Calculated properties

We ran r2SCAN+rVV10 on a free-standing (211) film of 5 cation layers cut from antipolar orthorhombic (Pbca) Hf0.5Zr0.5O2 (indexed on a 10.0 × 5.2 × 5.1 Å cell, Hf and Zr in alternate planes, at -3% biaxial strain, bare) (remark: not checked against measurements) and found that its bulk in-plane stress parallel to the 7.07 Å cell axis at the film's strain (negative if compressive) is -14.46 GPa, its transverse in-plane stress in an equally strained bulk crystal (⊥ to the cell's 7.07 Å side, tension taken as positive) is -14.78 GPa, its magnitude of the in-plane shear stress along the 7.07 Å cell edge in the bulk crystal at the same strain is 1.35 GPa, its tensile surface stress along the 7.07 Å in-plane lattice vector (compression negative) is 4.69 N/m, its tension-positive surface stress at right angles to the cell's 7.07 Å side is 6.73 N/m and its magnitude of the surface shear stress along the 7.07 Å cell edge is 0.22 N/m.